monoclinic NbSi4Ti (#12) by r2SCAN → d_min(Ti–first shell) 2.587 Å, longest center-to-vertex distance in the Ti coordination polyhedron 2.844 Å
orthorhombic CsHgSe3Y (#63), uniaxial [010] strain of -0.75% by HSE06 → calculated lowest direct band-gap energy E_dir 2.386 eV, ΔE vs. the undeformed cell 0.185 meV/atom, σ (uniaxial, tension positive) -0.219 GPa; vs experiment: unstrained CsHgSe3Y (orthorhombic, Cmcm): optical gap = 2.54 eV (single crystal, (001) face)
rhombohedral La6O12U (#148), biaxial ε_∥ = +0.5%, (0001) plane by HSE06 → calculated lowest direct band-gap energy E_dir 3.752 eV, directional harmonic mean hole mass ⟨1/m_h*⟩⁻¹ 3.150 m_0
trigonal AuIn2Ni2 (#156), at p = 4 GPa by PBEsol → volume per atom 16.1 Å3/atom
tetragonal Al4As3GaN2 (#119), in the InAl4N2As3 lattice by r2SCAN → elastic constant C44 73.30 GPa, Poisson's ratio from the Hill-averaged bulk and shear moduli 0.228, polycrystalline longitudinal elastic wave velocity v_l 6.371 km s⁻¹, shear sound speed (polycrystalline) 3.783 km s⁻¹, elastic Debye temperature θ_D 478.7 K
cubic O3SSr4 (#215) by B1WC → calculated energy gap 3.68 eV
beta-Hf by LDA+SOC → calculated energy gap 0.00 eV; vs experiment: Hf (phase not stated): band gap = 0 eV (a metal, no gap)
monoclinic Co3Cu4Pt (#10), biaxial ε_∥ = +1.6%, (001) plane by PBEsol → magnetic moment per atom 0.61 μ_B/atom
rhombohedral graphite (C) (R-3m), +0.75% uniaxial strain along [11-20] by GFN1-xTB (tight binding) → ΔE vs. the undeformed cell 1.582 meV/atom, σ (uniaxial, tension positive) 7.880 GPa
VRu3 (P63/mmc) by PBEsol → near-Fermi-level density of states (DOS, window half-width ≈ 0.2 eV) 1.366 states/eV per atom
InGaP2 (Pmm2) by r2SCAN → volume per atom 19.0 Å3/atom
monoclinic Cd3Cl3Sb (#6) by vdW-DF3-opt2 → volume per atom 32.3 Å3/atom
tetragonal HfSn4Ti5 (#83) by mBEEF → volume per atom 19.5 Å3/atom
tetragonal Fe2MgMnN (#123), biaxial ε_∥ = +2%, (001) plane by LDA+SOC → calculated energy gap 0.00 eV
orthorhombic Co6Fe5Ga (#65), +0.75% [001]/[010] shear strain by HSEsol → calculated energy gap 0.00 eV
rhombohedral Ni2Se3 (#148) by PET-OMat-S (machine-learned potential) → polycrystalline shear modulus in the Voigt-Reuss-Hill approximation 33.47 GPa, aggregate Young's modulus Y (VRH) 86.57 GPa, elastic constant C11 145.1 GPa, elastic constant C12 63.00 GPa, elastic constant C13 44.15 GPa, elastic constant C33 76.56 GPa